| formula | space group | case | theory | result |
|---|---|---|---|---|
| monoclinic NiWO4 | - | - | Boltzmann equation in r²SCAN+U | relative coherence contribution to the lattice thermal conductivity at 300 K (r2SCAN+U) 3.2 %; mean phonon Γ/ω (r2SCAN+U, 300 K) 1.6 % |
| MgBeSe2 | I-42d | (110) surface | r²SCAN+rVV10 | E_surf 0.63 J m-2 |
| orthorhombic ZnGeN2 (100) | - | - | r²SCAN | E_surf 1.83 J m-2 |
| Al2S3 | Cc | no spin | HSEsol | mean atomic volume 21.1 Å^3/atom |